We ran r²SCAN on an O atom (bonded to 1 In and 3 Zn; 3.44 Å from the defect) at interstitial H (charge +1; as a hydroxyl; nearest metals Zn at 2.2 Å, Zn at 2.4 Å, In at 2.5 Å, Ga at 2.7 Å and Ga at 2.8 Å) in amorphous InGaZnO4 (remark: not checked against measurements; a learned potential made the glass; without the cell's charged background, about 0.2 eV higher per unit of positive charge; with the core hole its sign may differ) and found that its initial-state O 1s binding-energy shift (relative to its element's mean in the defect-free film) is -0.09 eV and its initial-state O 1s binding-energy shift (relative to the same atom without the defect) is -0.03 eV.